Computed values

| Formula | Symmetry | Case | Functional | Remark | Result |
|---|---|---|---|---|---|
| τ-manganese aluminum | - | gallium substituting for aluminum, 1 out of 16 | r2SCAN | - | mean distance between the dopant and its 12 nearest neighbours 2.666 Å; relative change in mean atomic volume 0.067 % |
| InBiS2 | R-3m | - | r2SCAN | - | atomic volume 25.8 Å³/atom |
| CaTiGe2O7 | C2, No. 5 | nitrogen substituting for oxygen (site 2 of 4), 1 out of 21 | r2SCAN | - | cell length a 6.886 Å; unit-cell edge length b 8.496 Å; cell length c 4.798 Å; average distance from the dopant site to its nearest neighbor 1.801 Å; relative change in mean atomic volume 1.310 % |
| Ca3Ir2Ge4 | C2/m, No. 12 | iron substituting for iridium, 1 out of 8 | r2SCAN | doubtful | net spin magnetisation per cell 1.821 μB; max. atomic spin moment m_s 2.444 μB |
| CsK2CdF5 | Immm, No. 71 | - | r²SCAN+D3(BJ)-ATM | - | calculated width of the largest electronic gap close to E_F 5.176 eV; calculated gap between the highest occupied and lowest unoccupied levels 5.176 eV |
| Ti2NiPd5 | I4/mmm, No. 139 | - | MACE-MPA-0 (machine-learned potential) | - | transverse acoustic velocity v_T in polycrystalline form 3.147 km s⁻¹; Θ_D (elastic) 427.0 K |
| RuAl8 | I4/mmm, No. 139 | - | HSE06 | - | calculated E_gap 0.00 eV |
| TiMnAl2 | P4/mmm, No. 123 | (110) surface, 5.9 Å thick layer | r2SCAN | - | average nearest-neighbor distance 2.717 Å; height difference between the highest and lowest nuclei in the film 4.051 Å; shortest interatomic distance 2.675 Å |